When one NH3 molecule in amorphous SiO2 (at one cell's bottleneck, in a ring of 9 Si and 9 O atoms, centred 2.17 Å from the nearest atom of the undisturbed glass, closest contact H to O 2.05 Å, at the transition state) is calculated with r²SCAN+rVV10 (remark: a learned potential made the glass), the highest harmonic vibrational wavenumber of the guest in the rigid glass is 3580 1/cm, the 2nd highest harmonic frequency from the guest-only partial Hessian is 3550 1/cm, the 3rd highest harmonic frequency of the guest (host atoms fixed) is 3450 1/cm, the 4th highest harmonic vibrational wavenumber of the guest in the rigid glass is 1650 1/cm, the 5th highest harmonic vibrational wavenumber of the guest in the rigid glass is 1630 1/cm and the 6th highest harmonic vibrational wavenumber of the guest in the rigid glass is 1190 1/cm.